Calculated properties

At the SevenNet-l3i5 (machine-learned potential) level, lutetium lanthanum carbide (LuLaC2) (R-3m, No. 166) shows a minimum optical phonon frequency ω_min at the Γ point (imaginary modes negative) of 99.76 cm⁻¹.